{"formula": "tetragonal Mn2Sr2O5", "sg": "P4/mmm", "case": "started as P4/mmm", "xc": "GGA-PBEsol", "remark": "not the ground state", "net magnetization [μB/atom]": 0.77}
{"formula": "orthorhombic NiPdRhFe", "sg": "Pmmm", "xc": "GGA-PBE", "lowest Γ-point phonon frequency excluding acoustic modes (imaginary reported as negative) [cm^-1]": 127.1}